With ωB97X-D3(BJ), we obtain for gaseous BCl2(NC4H8)⁺ (doublet, cation of: dichloro(pyrrolidino)borane) a center–ligand internuclear distance R(B–Cl) of 1.712 Å, an internuclear separation R(B–N) of 1.508 Å, a θ(Cl–B–Cl) of 125 °, a smallest angle subtended at boron by its chlorine and nitrogen neighbours of 117 ° and a θ<sub>max</sub>(Cl–B–N) of 118 °.

With ωB97X-D3(BJ), we obtain for the product complex of the gas-phase ligand exchange VCl4 + BH3 → VHCl3 + BH2Cl (doublet) a distance between the B and Cl atoms that become bonded in the reaction of 1.84 Å and a Mayer bond order of the B–Cl bond formed in the reaction of 1.00.

Calculations on an intermediate in the gas-phase ligand-exchange reaction MoO<sub>2</sub>Cl<sub>2</sub> + BBr<sub>3</sub> → MoO<sub>2</sub>BrCl + BBr<sub>2</sub>Cl (S = 0, new bonds formed and old bonds not yet broken) with ωB97X-D3(BJ) yield a distance between the B and Cl atoms that become bonded in the reaction of 1.90 Å and a Mayer bond order of the B–Cl bond formed in the reaction of 0.86.

With ωB97X-D3(BJ), we obtain for the pre-reaction complex of the gas-phase ligand exchange InH<sub>2</sub>Cl + BH<sub>3</sub> → InH<sub>3</sub> + BH<sub>2</sub>Cl (2S+1 = 1) a distance between the B and Cl atoms that become bonded in the reaction of 3.88 Å and a Mayer bond order of the B–Cl bond formed in the reaction of 0.00.